Compound; Case; Functional; Remark; Result
Mo(110) slab with a p(2×1) array of O adatoms in threefold-coordinated hollows (½ monolayer); "surface Mo atom (bonded to O and 10 Mo, and to O of the adsorbate; 1.2 Å below the adsorbate-free surface's top heavy atom; one of 2 alike) beside reacted MeSO3H (split into CH3O3S (on Mo) and H (on O)), coverage 0.89 per nm²"; PBEsol ΔSCF on r2SCAN+rVV10 geometries; "its lab check passed, but had no case like this; other products may be lower"; "Mo 3d5/2 XPS peak position on a Fermi-referenced binding-energy scale calibrated with one measured line 228.03 eV; Mo 3d5/2 binding energy shift relative to the substrate peak 0.13 eV"
amorphous InGaZnO4 with 6.9 OH per nm²; "Mo atom (in ClMoO2; bonded to 2 O and Cl, and to 2 O of the surface) of the adsorbed product of the step O-H* + MoO2Cl2 → O-MoO2Cl* + HCl, coverage 0.86 per nm²"; HSE06 ΔSCF on r2SCAN+rVV10 geometries; "its lab check passed, but had no case like this; one small patch, and a learned potential made the glass; the surface is metastable, as it has a lower form; its calibration, in a metal, may not carry over; the product may have lower forms; less sure, as electrons probably drifted into a level that the hole pulls down; functionals disagree widely; less sure for a transition metal in a compound"; EB(Mo 3d5/2) (adsorbate-free surface E_vac = 0, calibrated to one experimental line) 238.32 eV
monoclinic HfO2(010) between Mo(110) electrodes with 5.6 more O per nm²; "Mo atom (bonded to 1 O at 2.00 Å and 10 Mo at 2.57 to 3.18 Å; in the electrode's outer plane) in a stack"; LAK ΔSCF on r2SCAN geometries; "atoms' shifts narrowly missed their lab check; one small model of the interface"; "Fermi-level-referenced Mo 3d5/2 binding energy (calibrated with one measured line) 228.00 eV; Mo 3d binding energy shift relative to the average peak position in the electrode interior -0.19 eV"